DFT results

tetragonal Al1 Cu1 Fe1 [P4/nmm], spin-parallel state by SCAN+rVV10 → largest spin moment on one atom 2.295 μB
monoclinic N2 O1 S3 [Cc] by PBEsol+D3(BJ) → theoretical band gap 2.22 eV
trigonal magnesium metaniobate (MgNb₂O₆) [P3̄1m] by GGA-PBEsol → mean electron mass 1.73 m_e
tetragonal Al4 Lu1 Pd5 [P4/mmm] by HSE06 hybrid DFT → theoretical band gap 0.00 eV
monoclinic Ag2 In1 S2 Se1 [Cc] by SOGGA (remark: doubtful: the average over energy may be far from the value at the Fermi level itself, and can even change the other way) → density of states within about 0.4 eV of the Fermi level 0.482 states/eV per atom
trigonal Hg5 S2 Te4 Zn1 [P3m1], +1% [11̄00] uniaxial strain by r2SCAN meta-GGA → lattice constant a 4.475 Å, lattice constant c 21.75 Å, density 7.287 g/cm³, mean distance to the nearest neighbour 2.648 Å, shortest distance from Hg to its first shell of neighbours 2.543 Å, longest distance from Hg to its first shell of neighbours 2.832 Å
trigonal C4 Ge2 Si3 Sn3 [P3m1], P = 2 GPa by rVV10 → theoretical band gap 0.00 eV
cubic boron nitride, +1.2% shear, axes [110] and [001] by GFN1-xTB (tight binding) → energy relative to the unstrained cell 1.142 meV/atom, shear stress 5.201 GPa
triclinic C₁₆H₂₀S₂ [P1̄], P = 2 GPa by r²SCAN+D3(BJ)-ATM → theoretical band gap 2.55 eV
orthorhombic O8 Sn2 Ta1 V1 [Immm] by GGA-PBEsol → lowest optical phonon at the zone centre (negative if imaginary) 71.82 cm⁻¹
hexagonal tungsten(IV) selenide (WSe₂) [P6̄m2] by r2SCAN meta-GGA → mean electron mass 0.57 m_e
tetragonal Ag2 Sc3 [I4/mmm] by PET-OMat-S (machine-learned potential) → bulk modulus 67 GPa
Pb2SnSiAs4 [I-42m] by HSE06 hybrid DFT → theoretical band gap 0.00 eV
monoclinic Sc2 Si1 Te5 Y3 [C2/m], under biaxial strain of -0.8% in the (010) plane by GGA-PBEsol → volume 28.0 Å³/atom
tetragonal Ag1 Au1 Sc1 [P4/mmm] by HSE06 hybrid DFT (remark: doubtful: it includes the strain energy of another functional's geometry) → energy of formation -0.60 eV/atom
orthorhombic Co3 Si1 [Cmcm] by OFR2 (remark: doubtful: it includes the strain energy of another functional's geometry) → energy of formation -0.32 eV/atom
hexagonal Al2 Ir3 Ta1 [P6₃/mmc] by SOGGA11 → energy of formation -0.87 eV/atom
monoclinic Ba2 Cu3 Fe1 Ga10 [Cm], P = 7.5 GPa by r2SCAN meta-GGA → longest distance from Cu to its first shell of neighbours 2.570 Å, change in volume -8.746 %
Mg2HgZnSe3S [Cm], at 3 GPa by GGA-PBEsol → theoretical band gap 1.35 eV
trigonal As2 Ca1 La1 Pd2 [P3̄m1], under biaxial strain of -2.25% in the (0001) plane by GGA-PBEsol → volume 20.7 Å³/atom
orthorhombic Br1 F3 K4 [Pmmm] by HSE06+BSE → binding energy of the lowest direct exciton 1.159 eV, energy of the lowest bright exciton 4.671 eV, refractive index at 589 nm with excitons 1.597
monoclinic ordered Ge₀.₁₂₅Si₀.₈₇₅ [Cm], under biaxial strain of +0.8% in the (010) plane by DFT-LDA (remark: doubtful) → mean electron mass 0.27 m_e
rhombohedral Al3 Co1 Ni2 Ru2 [R3m] by HSEsol (remark: doubtful: the run may have ended in a false, metastable or unconverged electronic or spin state) → density of states within about 0.2 eV of the Fermi level 0.370 states/eV per atom, spin polarisation near the Fermi level -57.57 %, largest spin moment on one atom 2.303 μB
rhombohedral C2 Ca1 O6 Sn1 [R3̄], under biaxial strain of -1.5% in the (0001) plane by SCAN → theoretical smallest direct gap 3.857 eV